First-principles data

Q: What does r²SCAN+rVV10 give for CaPb2UO6 (P21/c, monoclinic)?
A: The theoretical density is 8.53 g/cm3, the energy relative to competing phases is 61 meV atom⁻¹ and the cohesive energy of the solid is 5.71 eV per atom.